DFT results

1. OH-terminated amorphous SiO2 (4.1 OH nm⁻²), reaction [C2H3O2]* + Mo(C6H6)2 → [C2H3O2]Mo(C6H6)* + C6H6 at a full inhibitor layer of acetic acid (bound by AcOH + OH* → C2H3O2* + H2O; 3.4 per nm²), 1.45 nm² cell, gas at 10 Pa: transition-state theory on optB88-vdW//r2SCAN+rVV10 (remark: not checked against measurements; a structure isn't fully relaxed; from a constrained structure, not a true saddle; one patch of a glass that a learned potential made; the slab has a lower form; with estimated vibrations) log10(net TOF / s⁻¹) at 150 °C, without competing reactions -12.1, log10(net TOF / s⁻¹) at 250 °C, without competing reactions -9.9, log10(net TOF / s⁻¹) at 350 °C, without competing reactions -8.4